First-principles data

Within DFT (LDA), an isolated sheet of VSnS4 (P2/m) (number of layers: 3) is found to have a net spin moment of 0.1 Bohr magnetons per atom.
Within DFT (PBEsol), GdN (Fm-3m) is found to have a net spin moment of 3.5 Bohr magnetons per atom. When it is measured, the saturation moment per atom is 3.5 μB.
Within DFT (r2SCAN), CoNiCu2 (Pmm2) is found to have a net spin moment of 0.6 Bohr magnetons per atom.
beta-cobalt metal (111) (film 4.0 angstroms in thickness) was studied in revPBE, where its net spin moment equals 1.7 Bohr magnetons per atom.
MnNi2Al (Fm-3m) was studied in DFT (PBEsol), where its net spin moment equals 1.0 Bohr magnetons per atom.
CoPd (11-20) (R-3m) (film 6.6 angstroms in thickness) was studied in DFT (PBEsol), where its net spin moment equals 1.1 Bohr magnetons per atom.
Within DFT (LDA), TiCrN2 (P4/mmm) is found to have a net spin moment of 0.6 Bohr magnetons per atom.
Co2Pd (Immm) was studied in DFT (PBEsol), where its net spin moment equals 1.3 Bohr magnetons per atom.
L12 Pt3Mn was studied in RPBE, where its net spin moment equals 1.1 Bohr magnetons per atom. As measured, it has a saturation moment per atom of 1.03 μB (Cu3Au type, 77 K).
Within DFT (PBEsol), a (110) surface slab of NiFe (roughly 9 Å in thickness, corresponding to a {100} face of the cubic parent) is found to have a net spin moment of 1.7 Bohr magnetons per atom.
CoAgAl2 (110) (P4mm) (film 9.0 angstroms in thickness) was studied in DFT (PBEsol), where its net spin moment equals 0.1 Bohr magnetons per atom.
Within DFT (LDA), CoAgCu2 (P3m1) is found to have a net spin moment of 0.4 Bohr magnetons per atom.